Simulation summary

At the HSE06 level, L12 Co3V (remark: doubtful: it includes the strain energy of another functional's geometry) shows a heat of formation of 0.34 eV atom⁻¹.
According to PET-MAD-S 1.6 (machine-learned potential), Y6As2SbBi3 [C2/m] (remark: without LO-TO splitting) has an ω_max(Γ) of 174 cm-1.
At the HISS+SOC level, L12 Ir3Ti [Pm-3m] (under 2 GPa pressure) shows a density of states N(E) averaged over approximately E_F ± 0.2 eV of 0.423 states/eV per atom, an average Fermi velocity of 5.704 10⁵ m/s, a shear modulus (VRH average) of 224.4 GPa, a Young's modulus E in the Hill approximation of 557.1 GPa, a stiffness matrix element C11 of 562.6 GPa and a stiffness matrix element C12 of 256.4 GPa.
According to SevenNet-l3i5 (machine-learned potential), Yb2O2S [P-3m1] has a mean atomic volume of 17.2 Å³ per atom.
According to PET-MAD-S 1.6 (machine-learned potential), PtSbS [P213] has a heat of formation of -0.48 eV atom⁻¹.
At the r²SCAN level, FeHf2Si [Cmcm] shows a mean atomic volume of 16.4 Å³ per atom.
According to MACE-MPA-0 (machine-learned potential), Pr2ZrO2 [I4/mmm] has a shear modulus (VRH average) of 16.93 GPa, a Young's modulus E in the Hill approximation of 46.66 GPa, a stiffness matrix element C11 of 86.46 GPa, a stiffness matrix element C12 of 69.31 GPa, a stiffness matrix element C13 of 53.28 GPa and a stiffness matrix element C33 of 66.85 GPa.
At the PET-OMAD-S+D3(BJ) (machine-learned potential) level, C4H10 [P21/c] (at 3 GPa) shows a mean atomic volume of 6.0 Å³ per atom.
At the r2SCAN+rVV10 level, C10H14O4Pt [P-1] (under 1.5 GPa pressure) shows a lowest q = 0 optical phonon frequency ν_opt (minus sign if imaginary) of 59.36 cm-1.
According to r²SCAN, VCs2Cl5Br [I4mm] (remark: doubtful: the average over energy may be far from the value at the Fermi level itself, and can even change the other way) has a density of states N(E) averaged over approximately E_F ± 0.2 eV of 0.574 states/eV per atom.
According to PBEsol, PbZr3C [Cmcm] (with the lattice vectors of Zr3GaC) has a density of states N(E) averaged over approximately E_F ± 0.2 eV of 0.511 states/eV per atom.
According to LDA, HgCs [P-1] has a calculated energy band gap of 0.00 eV.